At the RPBE level, ordered Ge0.25Si0.75O2 in Cmmm shows a lowest zone-centre optic mode frequency (negative when imaginary) of 180.3 cm^-1.